First-principles data

With DFT-r2SCAN, we obtain for Ni5Hf [Cmmm, no. 65] (+3% (100) biaxial strain) a total energy per atom referenced to zero strain of 14.44 meV atom⁻¹ and a ⟨σ∥⟩ (tension positive) of 5.950 GPa. With DFT (LDA), we obtain for GaY2Ag [Fm-3m] a density of states within about 0.2 eV of the Fermi energy of 0.903 states/eV per atom and a mean carrier speed at the Fermi energy of 2.284 10⁵ m/s. With DFT-PBEsol, we obtain for Zn4AsPN6 [Cm, no. 8] (+2% (010) biaxial strain) a volume of 11.2 A^3/atom. Calculations on GaIr3Lu2 [R-3m, no. 166] with DFT-HSE06 yield a density of states within about 0.2 eV of the Fermi energy of 0.406 states/eV per atom.